Calculations on LiAgLu2Mg8S12 [P1] (temperature: 300) with Boltzmann equation in PET-MAD, on a structure that the potential relaxed and DFT didn't yield a four-phonon scattering fraction for heat-carrying phonons at 300 K (BTE, MLIP) of 10.0 %, a phonon mean free path at 50% cumulative lattice thermal conductivity at 300 K (BTE, machine-learning potential) of 5.8 nm, an aa component of the lattice thermal conductivity tensor at 300 K (phonon Boltzmann equation, ML interatomic potential) of 1.48 W m⁻¹ K⁻¹, a lattice thermal conductivity along the b axis at 300 K from the Boltzmann transport equation with a machine-learning potential of 1.32 W m⁻¹ K⁻¹ and a lattice thermal conductivity κL in the c direction at 300 K from the phonon BTE with a machine learning interatomic potential of 1.17 W m⁻¹ K⁻¹. With Boltzmann equation in PET-MAD, on a structure that the potential relaxed and DFT didn't, we obtain for In2LiPTe2 [P3m1] (temperature: 300) a four-phonon scattering fraction for heat-carrying phonons at 300 K (BTE, MLIP) of 20.9 %, a phonon mean free path at 50% cumulative lattice thermal conductivity at 300 K (BTE, machine-learning potential) of 58.0 nm, an aa component of the lattice thermal conductivity tensor at 300 K (phonon Boltzmann equation, ML interatomic potential) of 6.30 W m⁻¹ K⁻¹, a lattice thermal conductivity along the b axis at 300 K from the Boltzmann transport equation with a machine-learning potential of 6.30 W m⁻¹ K⁻¹ and a lattice thermal conductivity κL in the c direction at 300 K from the phonon BTE with a machine learning interatomic potential of 1.99 W m⁻¹ K⁻¹. With Boltzmann equation in PET-OMat, on a structure that the potential relaxed and DFT didn't, we obtain for Hf7CeO16 [P-42m] (temperature: 300) a four-phonon scattering fraction for heat-carrying phonons at 300 K (BTE, MLIP) of 7.3 %, a phonon mean free path at 50% cumulative lattice thermal conductivity at 300 K (BTE, machine-learning potential) of 33.9 nm, an aa component of the lattice thermal conductivity tensor at 300 K (phonon Boltzmann equation, ML interatomic potential) of 9.39 W m⁻¹ K⁻¹, a lattice thermal conductivity along the b axis at 300 K from the Boltzmann transport equation with a machine-learning potential of 9.39 W m⁻¹ K⁻¹ and a lattice thermal conductivity κL in the c direction at 300 K from the phonon BTE with a machine learning interatomic potential of 4.38 W m⁻¹ K⁻¹. With Boltzmann equation in PET-MAD, on a structure that the potential relaxed and DFT didn't, we obtain for Ac3Al4LaO12 [P4/mmm] (temperature: 300, grain: 20) a four-phonon scattering fraction for heat-carrying phonons at 300 K (BTE, MLIP) of 4.0 %, a phonon mean free path at 50% cumulative lattice thermal conductivity at 300 K (BTE, machine-learning potential) of 26.6 nm, an aa component of the lattice thermal conductivity tensor at 300 K (phonon Boltzmann equation, ML interatomic potential) of 11.68 W m⁻¹ K⁻¹, a lattice thermal conductivity along the b axis at 300 K from the Boltzmann transport equation with a machine-learning potential of 11.68 W m⁻¹ K⁻¹, a lattice thermal conductivity κL in the c direction at 300 K from the phonon BTE with a machine learning interatomic potential of 10.05 W m⁻¹ K⁻¹ and a mean phonon thermal conductivity κph at 300 K and 20 nm grain size from the Boltzmann transport equation with a machine-learned interatomic potential of 5.76 W m⁻¹ K⁻¹.